Computed values

Crystal	Method	Remark	Single-path hopping rate in the most favourable direction at 25 °C [s⁻¹]	Single-path hopping rate in the most favourable direction at 100 °C [s⁻¹]
lone Ir atom adsorbed on Au(111) with both in-plane lattice constants expanded by 1.5%	transition-state theory on RPBE with r2SCAN+rVV10's prefactor	not checked against measurements; functionals disagree on its spin	1.6e+10	4.5e+10